Hf0.5Zr0.5O2/SiO2/Si(001), Hf atom (bonded to 6 O at 2.02 to 2.23 Å; 5.7 Å from the defect's centre; 4.8 Å into the amorphous Hf0.5Zr0.5O2 from the SiO2/Hf0.5Zr0.5O2 interface nearest the channel's upper face) at interstitial H (charge +1; 1.4 Å into the amorphous Hf0.5Zr0.5O2 from the SiO2/Hf0.5Zr0.5O2 interface nearest the channel's lower face) in a stack by HSE06 (remark: one small model of the interface) → intrinsic-atomic-orbital (IAO) charge of Hf (ground state) 1.58 e
aqueous etch step in which H2O cleaves the Ge-Ge bond of GeH(GeH3)(OH)-GeH3 (cluster model of Ge) with assistance from NH3, 1 M etchant, 3 more waters treated explicitly, associative channel by PBE0-D3(BJ)/SMD//B3LYP-D4 (remark: this method missed its lab check) → Gibbs energy of the reactant complex relative to the separated reactants (25 °C) 15.4 kJ/mol, Gibbs energy of the first intermediate relative to the separated reactants (adduct, 25 °C) 56.5 kJ/mol, Gibbs energy of the second transition state relative to the separated reactants (Ge-Ge breaks, 25 °C) 101.5 kJ/mol, Gibbs energy of the second intermediate relative to the separated reactants (with the bond broken and a new group on the center, 25 °C) 82.3 kJ/mol, Gibbs energy of the third transition state relative to the separated reactants (H transfer, 25 °C) 107.0 kJ/mol, Gibbs energy of the product complex relative to the separated reactants (25 °C) 24.6 kJ/mol
Si solute at the CSL-matched Rh(111)‖Ti(0001) interface, interfacial solute density of one atom per 1.00 nm², 16:13 surface cells in coincidence at 13.9°, titanium layer strained by 1.6% and 1.6% by RPBE (remark: the same calculation in r2SCAN missed its lab check; an idealized interface, with no sites tried inside the Ti; a lower structure may exist; the conductor would break within itself first) → Rice-Wang change in the work of separation per solute atom (negative if embrittling) (solute on the Rh fracture surface) -0.55 eV
Pd2Al3 [#164], D5_13, shear on the (11-20) plane in the [0001] direction, remaining stresses relaxed to zero by r2SCAN (remark: the indices depend on the axes' setting, which may be turned 180° about c from the usual one) → strain energy (at 1.4% shear strain) 0.7 meV/atom, strain energy (at 3.5% shear strain) 4.4 meV/atom, strain energy (at 7% shear strain) 17.2 meV/atom, strain energy (at 10.5% shear strain) 37.9 meV/atom, strain energy (at 14% shear strain) 65.3 meV/atom, strain energy (at 17.5% shear strain) 97.3 meV/atom
formation of [Ru(C6H18N4)(H2O)2]³⁺ from [Ru(H2O)6]³⁺ and C6H18N4 in aqueous solution with release of 4 H2O, ligand, in any protonation state: triethylenetetramine by LC-ωPBE-D3(BJ)/SMD//B3LYP-D4 with no outer waters (remark: the same calculation in ωB97M-V/SMD missed its lab check; the method's mean absolute error on like measurements is 10.4 log units) → log10 of the binding constant at 25 °C 60.0
aqueous HF-assisted peracetic acid oxidation of the Ge-H bond of GeH2(SiH3)-H, a cluster model for SiGe, extra explicit H2O: 3, etchant: 1 M and preassociated, oxidation: single-step by ωB97M-V/C-PCM//B3LYP-D4 (remark: this method missed its lab check; the change with temperature is unreliable; B3LYP-D4 and ωB97M-V disagree, so the saddle may be misplaced; probably too high, as this functional overestimates saddles with a long O-O bond; ωB97M-V's barriers for Ge and SiGe are far above those from measured etch rates) → log10 of the Eyring rate per bond in s⁻¹ (80 °C, 1 mol/L of preassociated etchant) -8.4
Al/Ta co-substituted Pca2₁ HfO2 (Al on 6.25% of cation sites, Ta on 6.25% of cation sites), (001) film, -2% biaxial strain, Hf28Al2Ta2O64 SQS cell, homogeneous polarization switching via the tetragonal phase by PBEsol (remark: not checked against measurements) → switching barrier 79.3 meV per formula unit, energy of the reversed state relative to the start, with the dopants left in place 1.9 meV per formula unit, spontaneous polarization (half the charge switched along c) 57.0 μC/cm²
reaction Mo(N(CH3)2)3(NH2)* + H* → Mo(N(CH3)2)2(NH2)* + HN(CH3)2* on Mo/N-terminated β-Mo2N(001) by harmonic transition-state theory on RPBE//rev-vdW-DF2 (remark: the saddle is only one stage's, and another may be higher; DFT didn't follow the whole path) → log10 of the forward rate constant in s⁻¹ (200 °C, per site at unit coverages) -4.8, log10 of the forward rate constant in s⁻¹ (300 °C, per site at unit coverages) -1.7, log10 of the forward rate constant in s⁻¹ (400 °C, per site at unit coverages) 0.5, log10 of the backward rate constant in s⁻¹ (300 °C, per site at unit coverages) -7.7
hydroxylated α-Al2O3(1-102), with 4.1 terminal OH and 4.1 bridging OH per nm², after adsorbing 4.9 HCl per nm², cell area 1.22 nm² by r2SCAN+rVV10 (remark: the starting surface has a lower form) → mean Bader charge (added H bonded to 1 O) 0.62 e, mean H-O bond length (added H bonded to 1 O) 0.986 Å
monoclinic zirconium oxide, carbon-for-oxygen substitution (CO), oxygen site having 3 zirconium neighbours, mean distance 2.09 Å, excess of spin-up over spin-down worth 2 μB at charge +2 and 1 μB at charge +1, charge +2 relaxed to a metastable form by r2SCAN (remark: one charge is never the lowest (negative U); the host also self-traps holes; such energies were too low in their lab check) → vertical emission energy if radiative (hole capture at charge +1) 1.05 eV, vertical photoionization energy (hole release from charge +2) 2.87 eV
pristine Cu(111), surface Cu atom (bonded to 9 Cu, and to Sn of the adsorbate; 0.2 Å below the adsorbate-free surface's top heavy atom) beside intact adsorbed Sn(OMe)4, coverage = 1.14/nm2 by PBEsol ΔSCF on r2SCAN+rVV10 geometries (remark: its lab check passed, but had no case like this; partly dissociated, with a bond stretched by over 18%) → core-level Cu 2p3/2 binding energy (from the Fermi level, calibrated to one measured line) 933.06 eV, core-level Cu 2p3/2 binding-energy shift (relative to the substrate's own line) 0.25 eV
HZO [#7], magnesium-vacancy pair (MgHf–VO), polar orthorhombic phase, Hf and Zr in alternate (001) planes, charge -1, spin 1/2, on the O site with 2 Hf and 1 Zr at a mean 2.11 Å, about C1 symmetry, nucleus: Zr with 6 O at 2.02 to 2.23 Å, with the most spin by PBEsol on HSE06 geometries → quadrupole coupling eQVzz/h of ⁹¹Zr -59.4 MHz, net spin on the atom (in its Voronoi cell) 0.270 electrons